{"compound": "N replacing O near the interface of an amorphous HfO2 layer on amorphous In3GaZn2O8", "system": "layer: amorphous HfO2, distance from interface 1: 0.5 Å, bonded atoms: 2 Hf + 1 In + 1 Zn", "method": "r2SCAN", "remark": "one site in one model; includes a wider rearrangement of the stack; the same calculation in HSE06 missed its lab check", "U_eff (q = 0) [eV]": -0.46}
{"compound": "interstitial H near the interface of SiO2 on the polar faces of Al0.25Ga0.75N", "system": "1.0 Å into the amorphous SiO2 from interface 1, the metal face, (0001), of Al0.25Ga0.75N against SiO2, bonded to 1 O at charge +1, bonded to 1 Ga at charge -1", "method": "HSE06", "remark": "one site in one model; the H stays a proton, with its electrons on the stack's own atoms; this method missed its lab check", "U_eff (q = 0) [eV]": -1.47}
{"compound": "Sn_Si near the Si4O5N2/Si(001) interface", "system": "distance to interface 2 = 1.2 Å, in a-Si4O5N2, nearest neighbors 1 × N, 3 × O", "method": "r2SCAN", "remark": "one site in one model; includes a wider rearrangement of the stack; the same calculation in HSE06 missed its lab check", "U_eff (q = -1) [eV]": -2.15}
{"compound": "N_i point defect near the interface of a-Al2O3 on a-InGaZn4O7", "system": "1.7 Å from interface 1 on the a-InGaZn4O7 side, q = +3: 1 Al + 2 O neighbours, q = -1: 1 O + 3 Zn neighbours", "method": "HISS", "remark": "one site in one model; its depth differs with its charge; the same calculation in HSE06 missed its lab check", "U_eff (q = 0) [eV]": 0.77}
{"compound": "O_i near the o-HfO2(100)/a-SiO2 interface", "system": "in a-SiO2 0.5 Å from interface 1, nearest neighbours 1 Hf + 1 O when q = +1, 1 Hf + 1 Si when q = -2", "method": "r2SCAN", "remark": "one site in one model; the same calculation in HSE06 missed its lab check", "U_eff (q = 0) [eV]": 0.19, "U_eff (q = -1) [eV]": -0.65}
{"compound": "an O vacancy near the interface of amorphous SiO2 on β-Ga2O3(-201)", "system": "3.0 Å into the β-Ga2O3 from interface 2, at a site bonded to 4 Ga", "method": "HSE06", "remark": "one site in one model; this method missed its lab check", "U_eff (q = 0) [eV]": 1.71}
{"compound": "N replacing O near the interface of an amorphous HfO2 layer on amorphous InGaZn4O7", "system": "layer: amorphous InGaZn4O7, distance from interface 2: 0.8 Å, bonded atoms: 1 Hf + 1 In + 2 Zn", "method": "HSE06", "remark": "one site in one model; includes a wider rearrangement of the stack; this method missed its lab check", "U_eff (q = 0) [eV]": -0.86}
{"compound": "oxygen vacancy (V_O) in the vicinity of the HfO2/GaN(0001) interface", "system": "3.5 Å deep in a-HfO2 on N-face GaN (000-1), interface 2, 4 Hf neighbours", "method": "TASK", "remark": "one site in one model; includes a wider rearrangement of the stack; a nearby site is lower; a lower state of another sort isn't counted; not converged with the cell's size; a lower structure may be missing; the same calculation in HSE06 missed its lab check", "U_eff (q = +1) [eV]": -1.20}
{"compound": "O vacancy near the interface between amorphous HfO2 and monolayer WS2, HfO2 on top", "system": "d = 6.1 Å from interface 2 into a-HfO2, local coordination 3 × Hf", "method": "r²SCAN+rVV10", "remark": "one site in one model; a nearby site is lower; a lower state of another sort isn't counted; not converged with the cell's size; a lower structure may be missing; the same calculation in HSE06 missed its lab check", "U_eff (q = +1) [eV]": -0.53}
{"compound": "interstitial O in amorphous In-Ga oxide (In:Ga = 1:5)", "system": "at a site where it rests at charge 0 as a peroxide ion, with O bonded to Ga at 1.86 Å, Ga at 2.35 Å, and O bonded to Ga at 2.04 Å, Ga at 2.19 Å, In at 2.32 Å", "method": "DD-PBE0", "remark": "a learned potential made the glass; not checked against measurements, and a related check on crystals missed; a single hole may be bound too weakly; one site in one model; includes a lasting rearrangement of the glass", "U_eff [eV]": -0.89}
{"compound": "a Ge vacancy near the interface of SiO2 on Si0.5Ge0.5(001) strained to Si", "system": "9.1 Å into the Si0.5Ge0.5 from interface 2, at a site bonded to 2 Ge + 2 Si", "method": "TASK", "remark": "one site in one model; not converged with the cell's size; the same calculation in HSE06 missed its lab check", "U_eff (q = 0) [eV]": 0.57}
{"compound": "arsenic vacancy (V_As) close to the interface of indium-terminated InAs(001) with HfO2", "system": "1.9 Å from interface 1 toward the InAs bulk, top cation-terminated (001) InAs/HfO2 boundary, bonds to 4 In", "method": "r2SCAN", "remark": "one site in one model; includes a wider rearrangement of the stack; not converged with the cell's size; the same calculation in HSE06 missed its lab check", "U_eff (q = 0) [eV]": -0.20, "U_eff (q = -1) [eV]": 0.61, "U_eff (q = -2) [eV]": -0.24, "U_eff (q = -3) [eV]": 0.88}
{"compound": "germanium vacancy close to the Ge(001)/HfO2 interface", "system": "in Ge, d = 1.8 Å from interface 1 (top Ge(001) face/HfO2), site CN = 4 (Ge)", "method": "HISS", "remark": "one site in one model; includes a wider rearrangement of the stack; not converged with the cell's size; the same calculation in HSE06 missed its lab check", "U_eff (q = 0) [eV]": -2.12, "U_eff (q = -1) [eV]": 0.34, "U_eff (q = -2) [eV]": 1.92, "U_eff (q = -3) [eV]": -1.09}
{"compound": "O interstitial in amorphous In-Zn-O (In:Zn = 2:1)", "system": "at a site where it rests at charge 0 as a peroxide ion, with O bonded to In at 2.16 Å, In at 2.36 Å, In at 2.43 Å, In at 2.57 Å, and O bonded to In at 2.20 Å, In at 2.31 Å", "method": "r2SCAN", "remark": "a learned potential made the glass; not checked against measurements, and a related check on crystals missed; a single hole may be bound too weakly; one site in one model; includes a lasting rearrangement of the glass; a lower form of another sort isn't counted", "U_eff [eV]": -0.50}
{"compound": "O vacancy near the o-HfO2(100)/a-Al2O3 interface", "system": "d = 3.9 Å from interface 2 into a-Al2O3, local coordination 3 × Al", "method": "HISS", "remark": "one site in one model; a nearby site is lower; a lower state of another sort isn't counted; includes a wider rearrangement of the stack; not converged with the cell's size; a lower structure may be missing; the same calculation in HSE06 missed its lab check", "U_eff (q = +1) [eV]": -1.18}
{"compound": "interstitial H near the interface of nitrided SiO2 on the polar faces of 4H-SiC", "system": "4.7 Å into the 4H-SiC from interface 2, the C face, (000-1), of 4H-SiC against nitrided SiO2, bonded to 1 C at charge +1, bonded to 4 Si at charge -1", "method": "TASK", "remark": "one site in one model; its depth differs with its charge; the same calculation in HSE06 missed its lab check", "U_eff (q = 0) [eV]": -1.36}
{"compound": "nitrogen vacancy (V_N) in the vicinity of the Si3N4/Si(001) interface", "system": "depth 0.5 Å in Si (interface 2), site coordinated by 3 Si", "method": "TASK", "remark": "one site in one model; the carrier is trapped on other atoms nearby; its rebonding leaves an atom further out short of a bond; not converged with the cell's size; the same calculation in HSE06 missed its lab check", "U_eff (q = 0) [eV]": 0.46}
{"compound": "interstitial O near the interface of amorphous Al2O3 on amorphous InGa3Zn2O8", "system": "0.2 Å into the amorphous InGa3Zn2O8 from interface 1, bonded to 1 O at charge +2, bonded to 2 Ga + 2 Zn at charge -2", "method": "r2SCAN", "remark": "one site in one model; the defect moves or rebonds away from this site; its depth differs with its charge; the same calculation in HSE06 missed its lab check", "U_eff (q = -1) [eV]": 0.07}
{"compound": "In vacancy in the interfacial region of pseudomorphic In0.5Ga0.5As on InP(001)", "system": "5.1 Å into the In0.5Ga0.5As from interface 1, site bonded to 4 As", "method": "HISS", "remark": "one site in one model; the defect moves or rebonds away from this site; not converged with the cell's size; the same calculation in HSE06 missed its lab check", "U_eff (q = +2) [eV]": -0.44, "U_eff (q = +1) [eV]": 1.05, "U_eff (q = 0) [eV]": -0.82}
{"compound": "interstitial O near the interface of Al2O3 on Al0.25Ga0.75N(0001)", "system": "0.5 Å into the Al0.25Ga0.75N from interface 1, the Ga face, (0001), of Al0.25Ga0.75N against Al2O3, bonded to 1 Al + 3 Ga at charge +2, bonded to 1 Al + 2 Ga at charge -2", "method": "HSE06", "remark": "one site in one model; includes a wider rearrangement of the stack; the defect moves or rebonds away from this site; its depth differs with its charge; this method missed its lab check", "U_eff (q = 0) [eV]": 1.99, "U_eff (q = -1) [eV]": -0.30}
{"compound": "H interstitial near the SiO2/GaN(1-100) interface", "system": "depth of 0.1 Å in amorphous SiO2 from interface 1, 1 O neighbor(s) in charge state +1, 1 Si neighbor(s) in charge state -1", "method": "TASK", "remark": "one site in one model; the H stays a proton, with its electrons on the stack's own atoms; its depth differs with its charge; the same calculation in HSE06 missed its lab check", "U_eff (q = 0) [eV]": -1.07}
{"compound": "oxygen vacancy (V_O) in the vicinity of the HfSiO4/Si(001) interface", "system": "7.4 Å on the HfSiO4 side of interface 2, the lower Si(001)/HfSiO4 interface, site bonded to 1 Hf, 1 Si", "method": "HISS", "remark": "one site in one model; not converged with the cell's size; a lower structure may be missing; the same calculation in HSE06 missed its lab check", "U_eff (q = +1) [eV]": -0.39}
{"compound": "O_i near the m-ZrO2(001)/a-SiO2 interface", "system": "2.4 Å into the monoclinic ZrO2 from interface 1, bonded to 1 O at charge +2, bonded to 1 Si + 1 Zr at charge -2", "method": "TASK", "remark": "one site in one model; includes a wider rearrangement of the stack; the defect moves or rebonds away from this site; not converged with the cell's size; its depth differs with its charge; the same calculation in HSE06 missed its lab check", "U_eff (q = +1) [eV]": -3.79}
{"compound": "O interstitial near the Al2O3/GaN(0001) interface", "system": "5.4 Å into the GaN from interface 2, the N face, (000-1), of GaN against Al2O3, bonded to 4 Ga at charge +2, bonded to 2 Ga + 1 N at charge 0", "method": "HSE06", "remark": "one site in one model; includes a wider rearrangement of the stack; the defect moves or rebonds away from this site; this method missed its lab check", "U_eff (q = +1) [eV]": 0.27}